Simulation summary

r2SCAN gives Ag diffusing by the vacancy mechanism in Ti3SiC2 (space group P6_3/mmc) (substitutional on the Si site, paired with V_Si) a Bader charge of Ag (in the lowest state) of -0.92 e, a magnetic moment of Ag (in the lowest state) of 0 μB, a relaxation volume (in the lowest state) of 6.7 Å³, a shortest Ag-Ti distance (in the lowest state) of 2.77 Å and a shortest Ag-Si distance (in the lowest state) of 2.89 Å.
r2SCAN gives Ag diffusing by the vacancy mechanism in Ru2Al3 (space group I4/mmm) (substitutional on the Al site, paired with V_Al) a Bader charge of Ag (in the lowest state) of -0.70 e, a magnetic moment of Ag (in the lowest state) of 0 μB, a relaxation volume (in the lowest state) of -3.3 Å³, a shortest Ag-Al distance (in the lowest state) of 2.55 Å and a shortest Ag-Ru distance (in the lowest state) of 2.68 Å.
r2SCAN predicts that an extra Ag atom in hydrogenated amorphous silicon nitride (SiN:H) with 20% H (charge 0, mean over cells) (remark: the glass is a bond-switching model; charge or spin leaves the guest in some cells) has a Bader charge of Ag (at the transition state of migration) of 0.53 e, a net spin moment (at the transition state of migration) of 1 μB, a distance from Ag to its nearest atom (at the transition state of migration) of 2.02 Å and a strain energy of the glass (at the transition state of migration) of 2.83 eV.
r2SCAN gives one excess Ag atom in methyl-terminated silicate glass (SiCOH) having 2 methyl groups per 3 Si atoms (charge 0 e, most stable site in each amorphous cell, cell-averaged) (remark: the glass is a bond-switching model) a Bader charge of Ag of 0.08 e and a net spin moment of 1 μB.